NbO8Sc2V [Amm2, #38] / TPSS (remark: doubtful: it includes the strain energy of another functional's geometry) / energy of mixing from ScVO4 and ScNbO4 in the Cmcm structure 6.693 meV/atom